Calculated properties

In2Te2S in I41md
functional: r2SCAN+rVV10
remark: elastically unstable
volumetric mass density: 4.32 g/cm^3

monoclinic CsLiPaTe₃ in #11
functional: r2SCAN+rVV10
volumetric mass density: 5.42 g/cm^3

CaY2F8 in Fmm2
functional: r2SCAN
remark: elastically unstable
volumetric mass density: 3.84 g/cm^3

tetragonal Br₅IRb₂Sn in #107
functional: r2SCAN+rVV10
volumetric mass density: 4.33 g/cm^3

hexagonal Co₁₂Er₂P₇ in #174
functional: r2SCAN
volumetric mass density: 8.52 g/cm^3

trigonal AsTe₂ in #164
functional: r2SCAN+rVV10
remark: elastically unstable
volumetric mass density: 6.63 g/cm^3

tetragonal Fe₂NiZn in #99
functional: r2SCAN
volumetric mass density: 8.25 g/cm^3

tetragonal GaIn₅Sn₄ in #123
functional: r2SCAN
volumetric mass density: 7.10 g/cm^3

tetragonal Pr₅Tl₃ in #140
functional: r2SCAN
remark: elastically unstable
volumetric mass density: 8.57 g/cm^3

CaLa5 in P4/mmm
functional: r2SCAN
volumetric mass density: 5.16 g/cm^3

orthorhombic AsS₃Sb in #62
functional: r2SCAN+rVV10
remark: elastically unstable
volumetric mass density: 4.11 g/cm^3
experiment: AsS3Sb (getchellite, P21/c): density = 3.92 g/cm³

monoclinic Co₂Se₃Ti in #11
functional: r2SCAN+rVV10
volumetric mass density: 5.71 g/cm^3